Simulation summary

Within WC, L12 TaIr3 is found to have a density of states within about 0.2 eV of the Fermi level of 0.377 states/eV per atom and a mean Fermi velocity of 5.904 10⁵ m/s.

Within LAK, substitutional vanadium on the zirconium site (4-fold site) in Zr3GeO8 in I-42m, tetragonal (V doping level: 16.7%) is found to have a net spin moment of the cell of 1 μB and a largest spin moment on one atom of 0.986 μB.

Within PBE, Hf2Mo2CN(100) in Cmmm, orthorhombic (3.5 Å slab) is found to have a work function of 3.9 eV.

Zr3TiSe8 in Pmm2, orthorhombic was studied in vdW-DF-C09 (remark: doubtful: it includes the strain energy of another functional's geometry), where its formation energy equals -1.2 eV per atom.

Within r2SCAN, AgInSe2(100) in P4/nmm, tetragonal (3.9 Å slab) is found to have a work function of 4.4 eV.

Within PBE, substitutional manganese on the cobalt site (MnCo) (6-fold site) in Co3S4 in Fd-3m, cubic (Mn doping level: 16.7%) (remark: doubtful) is found to have a density of states within about 0.4 eV of the Fermi level of 0.657 states/eV per atom, a spin polarisation near the Fermi level of 2.58 %, a net spin moment of the cell of 1.955 μB and a largest spin moment on one atom of 2.704 μB.

GeSb2STe3 in R3m, rhombohedral was studied in r2SCAN (remark: doubtful: it includes the strain energy of another functional's geometry), where its formation energy equals -0.1 eV per atom.

Substitutional copper on the germanium site (CuGe) in NaAlGe in P4/nmm, tetragonal (1/8 substitution) was studied in PBE, where its density of states within about 0.4 eV of the Fermi level equals 0.235 states/eV per atom.

Substitutional chlorine on the nitrogen site (ClN) in TiN (1/16 substitution) was studied in PBEsol, where its lattice constant a equals 4.262 Å, its mean distance from the doped site to its 6 nearest neighbours equals 2.365 Å and its change in volume per atom equals 4.048 %.

NiCuAl(100) in Imm2, orthorhombic (5.5 Å slab) was studied in LDA, where its work function equals 4.3 eV.

Within r2SCAN, WMoGe2Si2 in Cmmm, orthorhombic is found to have a density of states within about 0.2 eV of the Fermi level of 0.111 states/eV per atom.

A 2D form of WMoS2Se2 was studied in r2SCAN+rVV10 (remark: doubtful), where its electron affinity equals 4.5 eV.

When bulk NiSi (Pnma) is measured, the band gap is 0 eV (metallic, no gap). epsilon-FeSi-type NiSi(001) (6.8 Å slab) was studied in optB86b-vdW, where its computed band gap equals 0.0 eV.

Within HSE06, a thin (11-20)-oriented layer of NaCrSe2 (thickness t ≈ 8 Å (ordered-cell indices), Ag substitution at the outermost Na sites) is found to have a computed band gap of 0.9 eV.

Within PBEsol, substitutional antimony on the germanium site (SbGe) (next to 1 Si and 3 Sn) in Sn2SiGe3 in P3m1, trigonal (1/12 substitution) is found to have a substitution energy of 0.6 eV.

Zn3CdSn2O8 in Pm, monoclinic was studied in PBEsol, where its formation energy equals -1.5 eV per atom.